Simulation summary

monoclinic KBiO2 (C2/c, #15); a calculation of effective masses (r2SCAN on HSE06's structure, without spin-orbit coupling); magnitude of the exchange splitting of the valence band edge 0.00 eV